Si(100)-(2×1):F with one F on each dimer atom, etch step F2(g) → F (on a further Si) + F (on the site's own Si and its neighbour Si), with the surface's Si-Si parted (the first reaction of F2 near the Si-O back bond of (*O)(*Si)(*SiF)SiF; O inserted in one of its back bonds), 1.18 nm² cell by r2SCAN+rVV10 (remark: not checked against measurements) -> E_ads of the reactant prior to reaction (more negative = stronger binding) -0.18 eV, energy of the product relative to the separated reactants -6.89 eV
amorphous SiO2 with 4.1 OH per nm², etch step (*O)3SiF + HBr(g) → (*O)2SiBrF + *OH (HBr breaking the Si-O back bond), at the Si that starts bonded to F at 1.56, O at 1.61, O at 1.62 and O at 1.63 Å, whose 1.63 Å bond breaks, 1.45 nm² cell by r2SCAN+rVV10 (remark: not checked against measurements; one patch of a glass that a learned potential made; one site of one small amorphous model; the surface is metastable, as it has a lower form) -> E_ads = E(surface + reactant) − E(surface) − E(reactant) -0.54 eV, energy change on forming the product from the separated reactants -0.86 eV, product energy relative to the separated reactants at the best site found -0.92 eV
otherwise H-passivated Si(001)-2×1 surface, reaction SiHCl(g) → SiHCl* (addition to dangling bonds; the Si atom bridges the two sites) at the two atoms of one dimer (bare Ge and bare Ge), 2.36 nm² cell by ωB97M-V//r2SCAN+rVV10 (remark: not checked against measurements; one of the step's bonds has already formed) -> adsorption energy before reaction, E(adsorbed) − E(separated) -1.90 eV
hydroxylated α-Al₂O₃(0001) with 15.3 bridging OH/nm², reaction O-H* + Hf(OtBu)4 → O-Hf(OtBu)3* + tBuOH (first ligand exchange), 1.37 nm² cell by HSE06-D3(BJ)//r2SCAN+rVV10 (remark: not checked against measurements) -> adsorption energy before reaction, E(adsorbed) − E(separated) -1.92 eV, energy of the separated products relative to the separated reactants -1.66 eV, best-site reaction energy including product desorption, from separated reactants to separated products (best of the sites found) -2.13 eV, reaction energy from separated reactants to adsorbed products, before desorption -2.12 eV, E_des of the gaseous product 0.45 eV